Task: estimate the PBEsol result for V5Si3 in P63/mcm.
Answer: DOS near E_F (about ±0.4 eV) 0.937 states/eV per atom and highest spin moment of any atom 0.000 μB

Q: What does rVV10 give for trigonal UCu2As2 in P-3m1?
A: The DOS near E_F (about ±0.4 eV) is 0.735 states/eV per atom, the spin polarization around the Fermi energy is 88.06 % and the highest spin moment of any atom is 1.859 μB.

Task: estimate the TM result for a selenium dopant on a bromine site in tetragonal PdBr2 in P4_2/mnm (6.25% Se-doped).
Answer: DOS near E_F (about ±0.4 eV) 0.527 states/eV per atom

Task: estimate the r²SCAN result for a 2D sheet of Hf3TaSe8.
Answer: DOS near E_F (about ±0.4 eV) 0.304 states/eV per atom

Q: What does GAM give for orthorhombic WRh2Co in Amm2?
A: The DOS near E_F (about ±0.4 eV) is 0.684 states/eV per atom, the spin polarization around the Fermi energy is -18.45 % and the highest spin moment of any atom is 1.144 μB.

Q: What does BEEF-vdW give for a neutral palladium-on-tantalum antisite defect in tetragonal TaPd9Ga2 in P4/mmm (cell size N_atoms = 48) (remark: doubtful: the cells may differ in a second way, such as a distortion that only some of them made, so their differences needn't come from the stated change)?
A: The DOS near E_F (about ±0.4 eV) is 0.609 states/eV per atom.

Task: estimate the HSE06 result for tetragonal Sr2Pd4CuGa3 in P-4m2.
Answer: DOS near E_F (about ±0.4 eV) 0.382 states/eV per atom

Task: estimate the MN12-SX result for NiAs-type AlAs in P6_3/mmc.
Answer: DOS near E_F (about ±0.4 eV) 0.140 states/eV per atom

Q: What does vdW-DF2 give for orthorhombic Ca2Ag4Al5 in Fmmm?
A: The DOS near E_F (about ±0.4 eV) is 0.337 states/eV per atom.

Q: What does r2SCAN+D3(BJ) give for a neutral sulfur vacancy (site 8 of 9) in trigonal Hf4ZrS9Te in P3m1 (cell size N_atoms = 45)?
A: The DOS near E_F (about ±0.4 eV) is 0.285 states/eV per atom.

Task: estimate the HSE06 result for a neutral oxygen self-interstitial in rhombohedral La2CoCuO6 in R-3 (cell size N_atoms = 40) (remark: doubtful: the cells may be in different spin or electronic states, so their differences needn't come from the stated change).
Answer: DOS near E_F (about ±0.4 eV) 0.027 states/eV per atom, spin polarization around the Fermi energy -88.39 % and highest spin moment of any atom 1.133 μB

Q: What does LDA give for CoNiSi in Pnma?
A: The DOS near E_F (about ±0.4 eV) is 0.785 states/eV per atom.

Q: What does optPBE-vdW give for a neutral Ta vacancy in TaFe4Au in F-43m (24-atom cell)?
A: The DOS near E_F (about ±0.4 eV) is 0.892 states/eV per atom, the spin polarization around the Fermi energy is -24.23 %, the total spin magnetic moment of the cell is 31.25 μB and the highest spin moment of any atom is 2.106 μB.

Q: What does HSE03 give for a manganese dopant on a gold site in auricupride (AuCu3) (1 out of 8)?
A: The DOS near E_F (about ±0.4 eV) is 0.244 states/eV per atom, the spin polarization around the Fermi energy is -0.82 %, the total spin magnetic moment of the cell is 4.398 μB and the highest spin moment of any atom is 4.398 μB.

Q: What does rMS-RPBEl give for a neutral thallium vacancy in a sheet of RuTlOCl4 (cell size N_atoms = 28)?
A: The DOS near E_F (about ±0.4 eV) is 0.461 states/eV per atom.

Task: estimate the TM result for monoclinic Ba3Sr3SnPb2Ge3 in C2.
Answer: DOS near E_F (about ±0.4 eV) 0.461 states/eV per atom